sulphur (S) (#154) by DFT (PBEsol) → mass per unit volume 2.205 g cm⁻³, mean distance to the closest neighbouring atom 2.078 Å, c 4.406 Å, avg. NN distance at the S site (2 neighbors) 2.078 Å; vs experiment: S (S8 molecular solid, Fddd): density = 2.07 g/cm³ (298 K)
NbTi2VSi4 (#47) by DFT (PBEsol) → mass per unit volume 5.141 g cm⁻³, mean distance to the closest neighbouring atom 2.552 Å, a-axis length 3.484 Å, cell length b 4.342 Å, c 7.513 Å, avg. NN distance at the Nb site (12 neighbors) 2.738 Å
PdIn (Pm-3m) by DFT (PBEsol) → mass per unit volume 10.73 g cm⁻³, mean distance to the closest neighbouring atom 2.812 Å, a-axis length 3.247 Å, avg. NN distance at the In site (8 neighbors) 2.812 Å; vs experiment: a = 3.246 Å (CsCl type)
Sr2BiNbSe6 (P4/mmm) by DFT (PBE) → mass per unit volume 5.176 g cm⁻³, mean distance to the closest neighbouring atom 2.797 Å, a-axis length 5.351 Å, c 10.65 Å, average distance from the Se site to its first coordination shell 2.643 Å
ordered WReS1.5Te2.5 (#6) by rev-vdW-DF2 → mass per unit volume 9.008 g cm⁻³, mean distance to the closest neighbouring atom 2.582 Å, a-axis length 5.975 Å, cell length b 3.328 Å, c 13.67 Å, angle between the a and c axes of the conventional cell 91.72 degrees
beta-tin(IV) nitride (#176) by DFT (PBEsol) → mass per unit volume 5.898 g cm⁻³, mean distance to the closest neighbouring atom 2.030 Å, a-axis length 8.831 Å, c 3.436 Å, avg. NN distance at the Sn site (4 neighbors) 2.040 Å; vs experiment: Sn3N4 (γ, spinel, Fd-3m): density = 7.42 g/cm³
Ge3Ga2S6 (#160) by rev-vdW-DF2 → mass per unit volume 4.112 g cm⁻³, mean distance to the closest neighbouring atom 2.452 Å, a-axis length 3.600 Å, c 59.33 Å, average distance from the S site to its first coordination shell 2.494 Å
Al2B2N3Sb (#156) by DFT (PBEsol) → mass per unit volume 4.483 g cm⁻³, mean distance to the closest neighbouring atom 1.737 Å, a-axis length 3.119 Å, c 10.52 Å, avg. NN distance at the Sb site (3 neighbors) 2.202 Å
beryllium selenide (BeSe) (#194) by DFT (PBEsol) → mass per unit volume 5.046 g cm⁻³, mean distance to the closest neighbouring atom 2.438 Å, a-axis length 3.486 Å, c 5.503 Å, shortest distance between beryllium and a neighbouring atom 2.438 Å; vs experiment: BeSe (sphalerite, F-43m): density = 4.315 g/cm³
ordered In0.75Ga0.25Sb0.5As0.5 (#156) by DFT (PBEsol) → mass per unit volume 5.591 g cm⁻³, mean distance to the closest neighbouring atom 2.643 Å, a-axis length 4.376 Å, c 14.46 Å, avg. NN distance at the Sb site (4 neighbors) 2.771 Å
Ti2Al3 (#166) by DFT (PBEsol) → mass per unit volume 3.603 g cm⁻³, mean distance to the closest neighbouring atom 2.816 Å, a-axis length 2.854 Å, c 34.64 Å, avg. NN distance at the Ti site (12 neighbors) 2.841 Å
Pt (Fm-3m) by DFT (PBE) → mass per unit volume 20.75 g cm⁻³, mean distance to the closest neighbouring atom 2.805 Å, a-axis length 3.968 Å, avg. NN distance at the Pt site (12 neighbors) 2.805 Å; vs experiment: density = 21.44 g/cm³ (fcc, 298 K), a = 3.92 Å (cubic)
Co2RuSi (#225) by DFT (PBE) → mass per unit volume 8.532 g cm⁻³, mean distance to the closest neighbouring atom 2.499 Å, a-axis length 5.772 Å, avg. NN distance at the Ru site (8 neighbors) 2.499 Å
ordered Hf0.5Zr0.5SnO4 (#47) by DFT (PBE) → mass per unit volume 6.868 g cm⁻³, mean distance to the closest neighbouring atom 2.099 Å, a-axis length 3.239 Å, cell length b 6.876 Å, c 6.895 Å, avg. NN distance at the Sn site (6 neighbors) 2.100 Å
Ca3SnBr8 (#156) by rev-vdW-DF2 → mass per unit volume 3.718 g cm⁻³, mean distance to the closest neighbouring atom 2.929 Å, a-axis length 4.246 Å, c 25.12 Å, avg. NN distance at the Br site (3 neighbors) 2.929 Å
AlW3 (#166) by DFT (PBEsol) → mass per unit volume 15.61 g cm⁻³, mean distance to the closest neighbouring atom 2.711 Å, a-axis length 8.849 Å, c 2.723 Å, avg. NN distance at the W site (8 neighbors) 2.714 Å